Calculated properties

## rhombohedral Bi2Te3 (space group R-3m), Ca_Bi defect
r²SCAN+rVV10 results
Bader charge of the Ca atom (defect charge -1): 1.45 e

## HfZrO4 (space group Cmmm), Ca_Zr defect
r²SCAN results
Bader charge of the Ca atom (defect charge 0): 1.57 e
Bader charge of the Ca atom (defect charge -2): 1.58 e